Calculated properties

At the r2SCAN meta-GGA level, an In atom (bonded to 6 O at 2.05 to 2.36 Å) in amorphous In-Ga oxide (In:Ga = 1:2) (defect-free, quenched sample 8) (remark: such values missed their lab check, which had only other elements; a learned potential made the glass) shows a ¹¹⁵In NMR quadrupolar coupling parameter C_Q of -348 MHz and a quadrupolar asymmetry parameter ηQ of 0.14. According to rev-vdW-DF2//r²SCAN+rVV10, ZrCl4 adsorbed on an α-cristobalite SiO2(101) slab carrying 4.9 OCH3 per nm² (intact molecule, surface coverage 0.61 nm^-2) (remark: not checked against measurements; distant slab atoms move, so it may depend on the cell's size) has an adsorption energy (negative if bound) of -0.75 eV. According to HSE06-D3(BJ)//r²SCAN+rVV10, the reaction Pb* + 2 F* + SiBr4(g) → Pb vacancy + PbFBr(g) + SiFBr3(g) at a top Pb atom (originally bonded to 7 F) on PbF2 (β polymorph), (111) surface (1.35 nm² supercell) (remark: r2SCAN+rVV10 missed its lab check on which materials etch; may include a rearrangement of the surface; the vacancy's form may be peculiar to r2SCAN+rVV10) has an energy change of the overall reaction per etched atom of 2.12 eV. At the RPBE-D3//r²SCAN+rVV10 level, dicobalt hexacarbonyl tert-butylacetylene adsorbed on bare In0.5Ga0.5As(110) (intact molecule, surface coverage 0.51 nm^-2) (remark: the same calculation in r2SCAN+rVV10 missed its lab check; the alloy is an ordered stand-in) shows an adsorption energy (negative if bound) of -0.61 eV. According to rev-vdW-DF2, the band of the Hf-Cl stretch of Cl bonded to Hf (one mode per cell) at the reacting site after the step O-H* + (O)2HfCl2* → (O)3HfCl* + HCl (earlier: HfCl4 binds at O-H and loses Cl as HCl, then the grafted group loses Cl as HCl to another O-H; one surface proton had also moved) on (001) facet of monoclinic HfO2 hydroxylated to 7.6 bridging OH sites per nm² (1.1 nm² surface cell) (remark: such values missed their lab check in r2SCAN+rVV10; the product may have lower forms) has a harmonic vibrational wavenumber ν̃ of 364 cm⁻¹. According to r2SCAN meta-GGA, oxygen vacancy near the interface of silicon (001) with HfSiO4 (7.1 Å into the amorphous HfSiO4 from interface 1, the upper (001) face of Si against HfSiO4, total charge 0, reaction: the O vacancy + H2 → 2 H on its cations) (remark: one path at one site in one model; only H's modes are counted; not checked against measurements) has a zero-point energy contribution to the forward reaction barrier for hydrogen (¹H) of -0.031 eV, a ΔZPE of the forward barrier for D of -0.022 eV, a ΔZPE of the reverse barrier with hydrogen of -0.046 eV, a zero-point correction to the reverse barrier with deuterium of -0.033 eV, a zero-point energy correction to the reaction energy, with hydrogen of 0.015 eV and a ZPE correction to ΔE_rxn with D in place of H of 0.010 eV. At the r2SCAN meta-GGA level, an O atom (bonded to 4 Zn; 1.84 Å from the defect) at interstitial H (charge +1; as a hydroxyl; nearest metals Zn at 2.4 Å, Zn at 2.4 Å, Zn at 2.5 Å, Zn at 2.5 Å and Zn at 2.7 Å) in amorphous Ga-Zn oxide (Ga:Zn = 1:5) (remark: such values missed their lab check; a learned potential made the glass) shows a ¹⁷O quadrupole coupling constant (C_Q) of 2.51 MHz and a quadrupolar asymmetry parameter ηQ of 0.51. According to binary-encounter-Bethe (BEB) theory on G0W0 levels//ωB97X-D3(BJ), gaseous SrF (name: strontium monofluoride) (remark: this method missed its lab check) has a total electron-impact ionization cross section at the peak of 6.12 Å². At the r²SCAN ΔSCF level, the nearest metal to an H on metal at interstitial H (charge -1) in amorphous InGaZnO4 generated with a cooling rate of 3 K/ps (remark: not checked against measurements; a learned potential made the glass; most sites include a lasting rearrangement of the glass; most sites probably have a lower form) shows a site-to-site variation (1σ) in the In 3d core-level shift across the 8 sites where the atom in question is In of 0.30 eV. According to ωB97M-V/C-PCM//B3LYP-D4, the aqueous cleavage of the Si-Si bond of SiH(OSiH3)(SiH3)-SiH3 (a cluster model of silicon's native oxide) by OH⁻ with N(CH3)4⁺ (3 further explicit waters, etchant at 1 mol/L, its parts already together, associative path) (remark: this method missed its lab check) has a complexation free energy at 25 °C (reactant complex minus separated reactants) of 31.0 kJ/mol, a Gibbs free energy at 25 °C of adduct intermediate Int1 referenced to the infinitely separated reactants of -11.4 kJ/mol, a ΔG_TS2 (Si-Si breaking, T = 25 °C, relative to the free reactants) of -1.0 kJ/mol, a G_rel of intermediate 2 after bond scission and attachment of a new group to the center (25 °C, reference: separated reactants) of -14.8 kJ/mol and a relative Gibbs energy of the post-reaction complex (25 °C, separated reactants as zero) of -117.7 kJ/mol. At the r²SCAN+rVV10 level, a vacuum-separated Hf0.5Zr0.5O2 (100) slab containing 6 cation planes and constructed from the antipolar orthorhombic structure (space group Pbca) (cations ordered in alternating Hf and Zr planes, 2 HCl added to each face of the 27 Å² surface cell, Miller indices for a 10.0 × 5.2 × 5.1 Å cell) (remark: not checked against measurements) shows a cation interlayer distance d_1,2, counted from the surface and averaged over the two sides of the slab of 2.301 Å, a cation interlayer distance d_2,3, counted from the surface and averaged over the two sides of the slab of 2.697 Å and a cation interlayer distance d_3,4, counted from the surface and averaged over the two sides of the slab of 2.314 Å. At the B3LYP-D4/C-PCM level, the intermediate in the aqueous oxidation of the Ge-Si bond of Ge(SiH3)3-SiH3 (a cluster model of SiGe) by H2O2 with F⁻ (3 further explicit waters, etchant at 1 mol/L, its parts already together, multistep oxidation; at this point: with the bond whole) shows a Ge–Si distance to the leaving group of 2.606 Å.